Simulation summary

| formula | space group | system | theory | remark | result |
|---|---|---|---|---|---|
| Ge3Se2Te | P21/m | (010) slab, 6.1 Å thick | r²SCAN | - | VBM depth below vacuum 4.8 eV |
| cadmium tin zinc telluride (CdSnZn2Te4) | C2/m | (100) slab, 13.7 Å thick | HSE06 | doubtful: it includes the strain energy of another functional's geometry | surface energy γ 0.2 J m⁻² |
| manganese iron arsenide (MnFeAs) | F-43m | - | LDA | - | magnetic moment per atom 0.7 μB per atom |
| platinum gallium germanide (PtGaGe) | F-43m | gold substitutional on platinum (AuPt), 1-in-8 replacement | HSE06 | doubtful | energy of substitution 1.4 eV |